Simulation summary

crystal & space group & case & theory & remark & result \\
\hline
Cd$_3$BeS$_2$Se$_2$ & R3m, No. 160 & - & AM05 & doubtful: it includes the strain energy of another functional's geometry & ΔE$_f$ -0.37 eV per atom \\
Pd$_7$Co & I4/mmm, No. 139 & - & MACE-MPA-0 (machine-learned potential) & - & min. optical phonon freq. at Γ (imag. as negative) 95.75 cm-1 \\
RbCO3 & R-3c & -1.2% biaxial strain in the (11-20) plane & r²SCAN & doubtful: the average over energy may be far from the value at the Fermi level itself, and can even change the other way & DOS within ~0.2 eV of E$_F$ 1.103 states/eV per atom \\
Co$_3$Sr$_2$Ge & R$\bar{3}$m, No. 166 & - & r²SCAN & doubtful: it relaxed to a cell whose proportions differ from the given one's by over 8% & average volume per atom 19.0 Å^3/atom \\
Mo$_3$NbTaHf & Cmm2, No. 35 & - & GGA-PBEsol & - & average volume per atom 16.8 Å^3/atom \\
LuCoC2 & Amm2 & +2.25% shear strain between [001] and [010] & HSE & doubtful: the differences between the cells may be largely numerical noise or rounding; without LO-TO splitting & highest Γ-point phonon frequency 1385 cm-1 \\
HfZrCo2As2 & P-4m2 & on the lattice of HfZrIr2As2 & PBEsol+U & - & min. optical phonon freq. at Γ (imag. as negative) 94.45 cm-1 \\
CdHg5S2Se4 & P1 & - & optPBE-vdW & - & min. optical phonon freq. at Γ (imag. as negative) 16.23 cm-1 \\
MnNbTa & Ima2, No. 46 & - & MS0 & - & ΔE$_f$ 0.09 eV per atom \\
CaCu2SiSe4 & I-42m & - & HSE & - & conduction-band effective mass 0.19 mₑ \\
FeCrW$_2$ & Fm$\bar{3}$m, No. 225 & at the lattice parameters of Ta$_2$CrFe & GGA-PBEsol & - & DOS within ~0.2 eV of E$_F$ 0.712 states/eV per atom; spin polarization near E$_F$ 31.87 %; maximum local spin moment 1.770 Bohr magnetons \\
BiGa$_2$Rh$_4$Ta$_4$Sb & I$\bar{4}$, No. 82 & - & PET-MAD-S 1.6 (machine-learned potential) & - & VRH shear modulus G 74.44 GPa; Hill-averaged Young's modulus 195.6 GPa; second-order elastic constant C$_{11}$ 261.5 GPa; second-order elastic constant C$_{12}$ 132.5 GPa; second-order elastic constant C$_{13}$ 130.8 GPa; second-order elastic constant C$_{33}$ 263.1 GPa \\